Calculated properties

Al(110) slab, initially bare, with F surface coverage of 6.7 atoms per square nanometre, removal of one surface atom as AlF(g), 0.90 nm² surface cell by r2SCAN+rVV10 (remark: not checked against measurements; a rebuilt layer, which a real surface needn't reach; an upper bound) → removal energy (at the easiest site found, with any ligands taken from the surface) 2.75 eV
Si on C's site near the interface of SiO2 on the polar faces of 4H-SiC, 0.4 Å into the 4H-SiC from interface 2, the C face, (000-1), of 4H-SiC against SiO2, at a site bonded to 4 Si by r2SCAN (remark: one site in one model; one charge is only metastable; includes a wider rearrangement of the stack; the same calculation in HSE06 missed its lab check) → transition level above valence band of 4H-SiC (+2/+1) -1.50 eV
Ge(100)-(2×1), with one OH and one H on each dimer, and every OH on the same side of the row, band of the Ge-O stretch of OH bonded to Ge (one mode per cell) at the reacting site after the step O-H* + Hf(NEtMe)4 → O-Hf(NEtMe)3* + HNEtMe, 1.3 nm² cell by r2SCAN+rVV10 (remark: the product may have lower forms) → harmonic wavenumber 665 cm-1, harmonic wavenumber with D in place of H 656 cm-1
the reaction Mo(acac)2* → Mo(acac)* + acac* on Mo(321), acac: acetylacetonate by rev-vdW-DF2 (remark: this method puts whole depositions too far uphill) → reaction energy (each species adsorbed separately) -0.75 eV